DFT results

monoclinic O2Zr (space group P2_1/c), H_i–F_i | HSE06 (remark: F_i–H_i can rearrange into a lower defect; shallow levels aren't counted) | upper limit of the stable charge-state range 1 e | most negative stable charge state -2 e
baddeleyite-type HfO2, v_O–N_O | HSE06 (remark: the host may rearrange around N_O–v_O(+7); N_O–v_O(+7) may not be converged; shallow levels aren't counted) | upper limit of the stable charge-state range 7 e
4H-SiC (space group P63mc), Ga on Si's site next to a vacancy of Si | HSE06 (remark: Ga_Si–v_Si(0) can rearrange into a lower defect; Ga_Si–v_Si can rearrange into a lower defect; shallow levels aren't counted) | upper limit of the stable charge-state range 0 e